With LDA, we obtain for Na/Ga co-doped rocksalt ZnO with 8.33% Na and 8.33% Ga on the cation sites (stress-free, one quasi-random Zn40Na4Ga4O48 cell) (remark: not checked against measurements) an a-axis lattice constant of 4.225 Å.
Calculations on P-substituted zinc blende Al$_{0.75}$Sc$_{0.25}$N (2.08% of anion sites) (stress-free, one quasi-random Al36Sc12PN47 cell) with r2SCAN (remark: not checked against measurements) yield an a-axis lattice constant of 4.517 Å.
With LDA, we obtain for planar-constrained hexagonal h-GaN with 16.7% of the cations replaced by Mg and 16.7% by Zr (clamped to the wurtzite phase's (0001) plane at 0% biaxial strain, one quasi-random Ga32Mg8Zr8N48 cell) (remark: not checked against measurements) an a-axis lattice constant of 3.260 Å and a unit-cell dimension along the c axis of 4.840 Å.
With r2SCAN, we obtain for the polar Pca2₁ phase of Hf$_{0.75}$Zr$_{0.25}$O$_2$ with 3.12 cat.% Ca and compensating vacancies on 1.56% of O sites (stress-free, one quasi-random Hf23Zr8CaO63 cell) (remark: not checked against measurements) an a-axis lattice constant of 5.260 Å, a b-axis lattice constant of 5.044 Å and a unit-cell dimension along the c axis of 5.088 Å.
Calculations on planar-constrained hexagonal h-ZnO with 4.17% of the cations replaced by Li and 4.17% by Y (stress-free, one quasi-random Zn44Li2Y2O48 cell) with r2SCAN (remark: not checked against measurements) yield an a-axis lattice constant of 3.436 Å and a unit-cell dimension along the c axis of 4.498 Å.
Calculations on Li/Si co-doped rocksalt GaN with 4.17% Li and 8.33% Si on the cation sites (stress-free, one quasi-random Ga42Si4Li2N48 cell) with LDA (remark: not checked against measurements) yield an a-axis lattice constant of 4.164 Å.
Calculations on Al$_{0.75}$Sc$_{0.25}$N with 6.25% cation-site Zr doping compensated by 2.08% cation-site vacancies in the layered-hexagonal (h-BN-type) phase, layers held planar (clamped to the wurtzite phase's (0001) plane at -3% biaxial strain, one quasi-random Al32Sc12Zr3N48 cell) with r2SCAN+rVV10 (remark: not checked against measurements) yield an a-axis lattice constant of 3.177 Å and a unit-cell dimension along the c axis of 4.714 Å.
With r2SCAN+rVV10, we obtain for polar orthorhombic (Pca21) Hf0.5Zr0.5O2 with Tb on 6.25% of the cation sites and compensating vacancies on 1.56% of the O sites (stress-free, one quasi-random Hf15Zr15Tb2O63 cell) (remark: not checked against measurements) an a-axis lattice constant of 5.267 Å, a b-axis lattice constant of 5.057 Å and a unit-cell dimension along the c axis of 5.093 Å.
With r2SCAN, we obtain for sphalerite-structure GaN:(Mg,Sn) with 4.17 at.% Mg and 4.17 at.% Sn relative to all cations (stress-free, one quasi-random Ga44Mg2Sn2N48 cell) (remark: not checked against measurements) an a-axis lattice constant of 4.526 Å.
With PBEsol, we obtain for planar-constrained hexagonal h-AlN with 16.7% of the cations replaced by Mg and 16.7% by Hf (clamped to the wurtzite phase's (0001) plane at +2% biaxial strain, one quasi-random Al32Mg8Hf8N48 cell) (remark: not checked against measurements) an a-axis lattice constant of 3.309 Å and a unit-cell dimension along the c axis of 4.409 Å.
With r2SCAN+rVV10, we obtain for sphalerite-type BeO with Zn occupying 25% of the cation sublattice (stress-free, one quasi-random Be36Zn12O48 cell) (remark: not checked against measurements) an a-axis lattice constant of 3.981 Å.
Calculations on sphalerite-structure GaN:(Li,Si) with 8.33 at.% Li and 16.7 at.% Si relative to all cations (stress-free, one quasi-random Ga36Si8Li4N48 cell) with PBEsol (remark: not checked against measurements) yield an a-axis lattice constant of 4.442 Å.
Calculations on sphalerite-structure GaN:(Li,Zr) with 12.5 at.% Li and 25 at.% Zr relative to all cations (stress-free, one quasi-random Ga30Zr12Li6N48 cell) with r2SCAN (remark: not checked against measurements) yield an a-axis lattice constant of 4.639 Å.
With r2SCAN+rVV10, we obtain for rock salt AlN with Mg on 25% of the cation sites and Ge on 25% of the cation sites (stress-free, one quasi-random Al24Mg12Ge12N48 cell) (remark: not checked against measurements) an a-axis lattice constant of 4.130 Å.
With PBEsol, we obtain for the Ruddlesden-Popper phase Ba$_3$Hf$_2$O$_7$ ((001) film at -2% biaxial strain, space group Ccce, the ideal Ruddlesden-Popper cell's axes a ≤ b) (remark: not checked against measurements) an a-axis lattice constant of 4.073 Å, a b-axis length of 4.073 Å, a length of lattice vector c of 21.984 Å, a formula unit volume V$_{fu}$ of 182.37 Å³ and a ⟨B–X–B⟩ angle (B = octahedral cation, X = bridging anion) of 171.5 °.
Calculations on Ruddlesden-Popper Ba4Hf3O10 ((001) film at -2% biaxial strain, space group Cmce, the ideal Ruddlesden-Popper cell's axes a ≤ b) with LDA (remark: not checked against measurements) yield an a-axis lattice constant of 4.043 Å, a b-axis length of 4.043 Å, a length of lattice vector c of 30.166 Å, a formula unit volume V$_{fu}$ of 246.52 Å³ and a ⟨B–X–B⟩ angle (B = octahedral cation, X = bridging anion) of 170.4 °.
With PBEsol, we obtain for perovskite BaTiO$_3$:In,Ta (1 In_Ti + 1 Ta_Ti per 8 f.u.) (lowest arrangement found, stress-free, space group Cm, pseudocubic axes a ≤ b ≤ c) (remark: not checked against measurements) an a-axis lattice constant of 4.013 Å, a b-axis length of 4.013 Å, a length of lattice vector c of 4.078 Å, a formula unit volume V$_{fu}$ of 65.66 Å³, a ⟨B–X–B⟩ angle (B = octahedral cation, X = bridging anion) of 173.2 ° and a largest deviation of α, β or γ from 90° of 0.2 °.
With PBEsol, we obtain for anatase TiO$_2$ with 2 Ti replaced by W and 1 Ti vacancy per 16 f.u. (lowest arrangement found, stress-free, space group C2, the ideal anatase cell's axes a ≤ b) (remark: not checked against measurements) an a-axis lattice constant of 3.796 Å, a b-axis length of 3.796 Å, a length of lattice vector c of 9.458 Å, a formula unit volume V$_{fu}$ of 34.08 Å³ and a largest deviation of α, β or γ from 90° of 0.2 °.
With r2SCAN, we obtain for wurtzite ZnO doped with 8.33% Cd on the cation sites ((0001) film at -1% biaxial strain, one quasi-random Zn44Cd4O48 cell) (remark: not checked against measurements) an a-axis lattice constant of 3.234 Å and a unit-cell dimension along the c axis of 5.305 Å.
With PBEsol, we obtain for sphalerite-structure AlN:(B,Gd) with 16.7 at.% B and 16.7 at.% Gd relative to all cations (stress-free, one quasi-random Al32B8Gd8N48 cell) (remark: not checked against measurements) an a-axis lattice constant of 4.433 Å.
Calculations on zinc blende BeO (stress-free) with PBEsol yield an a-axis lattice constant of 3.798 Å.
Calculations on zinc blende ZnO doped with Al on 12.5% of cation sites, charge-compensated by cation vacancies on 6.25% of cation sites (stress-free, one quasi-random Zn39Al6O48 cell) with PBEsol yield an a-axis lattice constant of 4.518 Å.
With r2SCAN+rVV10, we obtain for layered hexagonal (held flat) AlN with Ca on 16.7% of the cation sites and Hf on 16.7% of the cation sites (clamped to the wurtzite phase's (0001) plane at -2% biaxial strain, one quasi-random Al32Ca8Hf8N48 cell) (remark: not checked against measurements) an a-axis lattice constant of 3.232 Å and a unit-cell dimension along the c axis of 4.817 Å.
Calculations on AlN:Be (layered hexagonal, planarity enforced, Be = 18.8% of cations, compensating V_N = 6.25% of N sites) (stress-free, one quasi-random Al39Be9N45 cell) with LDA (remark: not checked against measurements) yield an a-axis lattice constant of 3.251 Å and a unit-cell dimension along the c axis of 4.042 Å.